crystal	symmetry	case	theory	result
CaPdSi	No. 14	-	DFT-r2SCAN	average self-force constant of Ca 77 N/m; average self-force constant of Pd 112 N/m; average self-force constant of Si 124 N/m
K₂CdCr₂O₈·2H₂O	No. 2	holes	r²SCAN + spin-orbit coupling	thermopower S with 1e+18 carriers/cm³ at 600 K 727 μV/K; thermopower S with 1e+19 carriers/cm³ at 600 K 528 μV/K; thermopower S with 1e+20 carriers/cm³ at 600 K 331 μV/K; thermopower S with 1e+21 carriers/cm³ at 600 K 144 μV/K
InGa3Se4	P63mc	at 300 K	r²SCAN+rVV10	ω at 50% κ_ph accumulation (100 nm grains) 61 1/cm; ω at 90% κ_ph accumulation (100 nm grains) 101 1/cm
SrPtGe₃	No. 107	-	DFT-r2SCAN	superconducting critical temperature T_c at μ* = 0.10 0.99 K; superconducting critical temperature T_c at μ* = 0.16 0.19 K